1. Sc5Te3 in P-31m, In substituting for Sc (5-fold site), 1 in 30: GGA-PBEsol substitution energy E_sub 1.08 eV
2. CuRhYLa(110) slab in F-43m, 7.4-Å-thick slab: PBEsol+DMFT calculated band gap Eg 0.00 eV
3. Pd4AgSn in C2/m, (100) surface, 16.8 Å film: r2SCAN+D3(BJ) WF 4.46 eV
4. Al2Ga3InN6 in P2, neutral V_{N} defect (next to 1 Al, 2 Ga and 1 In), supercell of 24 atoms: r²SCAN mean outward displacement of first-shell atoms from the defect site -0.031 angstrom, max. displacement of host atoms 0.388 angstrom
5. Hf3AlN in Cmcm, Mg substituting for Hf (15-fold site), 1 in 18: r2SCAN+D3(BJ)-ATM mean density of states in a window of roughly ±0.4 eV centred on EF 0.466 states/eV per atom
6. ZnCu6 in R-3, Cd_{Zn} defect, substitution level 1/4: r²SCAN substitution energy E_sub 0.73 eV
7. Ni3Ta4 in Cmmm, neutral V_{Ta} defect (14-fold site), supercell of 28 atoms: r²SCAN mean outward displacement of first-shell atoms from the defect site -0.034 angstrom, max. displacement of host atoms 0.340 angstrom
8. In2Pd4Ca, (100) surface slab, film thickness ~8 Å, plane indexed on the ordered lattice, Tl replacing the outermost In atoms: HISS calculated band gap Eg 0.00 eV
9. InScN2 in P1, Ti_{Sc} defect (site 3 of 3), substitution level 1/6: TPSS (remark: doubtful: it includes the strain energy of another functional's geometry) substitution energy E_sub 0.88 eV
10. Al5In3N6P2 in P3m1, neutral V_{Al} defect (site 1 of 5), supercell of 64 atoms: vdW-DF2 mean density of states in a window of roughly ±0.4 eV centred on EF 0.148 states/eV per atom
11. Al6C3N2 in R-3m, F_{C} defect (6-fold site), substitution level 1/12: HSE06 substitution energy E_sub 0.08 eV
12. PtAgBi6 in R-3, (11-20) surface, 7.0 Å film: PET-MAD-S 1.6 (machine-learned potential) surface energy γ 0.31 J m⁻²
13. BaNiO3 in P63mc, Ir substituting for Ni, 1 in 6: optB88-vdW cell spin magnetic moment 0.999 μB, maximum atom-resolved spin moment 0.624 μB
14. AuPdTi6 in Pm-3, In_{Pd} defect, substitution level 1/4: r²SCAN mean density of states in a window of roughly ±0.4 eV centred on EF 1.064 states/eV per atom
15. WTaZr2C4 in P2/m, Mo_{Ta} defect, substitution level 1/4: rev-vdW-DF2 mean density of states in a window of roughly ±0.4 eV centred on EF 0.310 states/eV per atom
16. Mo2STe3 in P3m1, neutral V_{Te} defect (site 4 of 6), supercell of 36 atoms: CAM-B3LYP (remark: doubtful) cell spin magnetic moment 0.500 μB, maximum atom-resolved spin moment 0.163 μB
17. ZrIBr2 in Ama2, Cl substituting for I, 1 in 8: r2SCAN+D3(BJ) (remark: doubtful: the cells may differ in a second way, such as a distortion that only some of them made, so their differences needn't come from the stated change) mean density of states in a window of roughly ±0.4 eV centred on EF 0.302 states/eV per atom
18. ZnMgSr in P4/nmm: GGA-PBEsol lowest zone-center optical phonon frequency (negative if imaginary) 80.03 cm-1
19. La2Rh2Pd in P4/mbm, (101) surface, 5.1 Å film: GGA-PBEsol surface energy γ 1.13 J m⁻²
20. Ti2AlN in R3m, neutral Al interstitial, 28-atom cell: HSE06 (remark: doubtful: the cell, or its vacuum, may be too small for this result) mean density of states in a window of roughly ±0.4 eV centred on EF 0.280 states/eV per atom
21. MgBa2As2(100) slab in Cmc21, 6.8-Å-thick slab: HSE06 calculated band gap Eg 0.57 eV
22. ScBiTe3 in R3m: HSE06+D3 volume 31.3 Å³/atom
23. Cu2Pd4CaSr3Ge6 in Cm: r²SCAN ΔHf -0.64 eV/atom
24. CoAg2Al2 in R3m, (11-20) surface, 7.0 Å film: HSE06 calculated band gap Eg 0.00 eV
25. Y6NiSi2 in P-62m: r²SCAN mean density of states in a window of roughly ±0.4 eV centred on EF 1.166 states/eV per atom, Hill shear modulus 25.70 GPa, polycrystalline Young's modulus (Hill) 68.07 GPa, elastic stiffness constant C11 93.64 GPa, elastic stiffness constant C12 63.18 GPa, elastic stiffness constant C13 46.28 GPa
26. Ti2HfTe6, substitutional vanadium on the titanium site in a sheet, substitution level 1/8: HSE06 (remark: doubtful) substitution energy E_sub 0.56 eV
27. AlAgZr(11-20) slab in P63/mmc, 9.1-Å-thick slab: LDA (remark: doubtful: it includes the strain energy of another functional's geometry) surface energy γ 1.82 J m⁻²
28. AgInSe2 (silver indium selenide) in R-3m, Sn_{In} defect, substitution level 1/7: GGA-PBEsol mean density of states in a window of roughly ±0.4 eV centred on EF 0.353 states/eV per atom
29. Sc2AsS in R-3m: r2SCAN+D3(BJ)-ATM mean density of states in a window of roughly ±0.2 eV centred on EF 0.369 states/eV per atom, average Fermi velocity 6.310 10⁵ m/s
30. KDP-type H6AsNO4, Si_{As} defect, substitution level 1/4: AM05 calculated max. energy gap near EF 4.517 eV, calculated HOMO-LUMO energy gap ΔEHL 0.000 eV
31. La6Co2N in C2/m: r²SCAN volume 29.8 Å³/atom
32. InSiTe3 in P-31m, Co_{Te} defect, substitution level 1/18: PBEsol+SOC cell spin magnetic moment 0.973 μB, maximum atom-resolved spin moment 1.097 μB, largest single-atom μ_orb (magnitude) 0.124 μB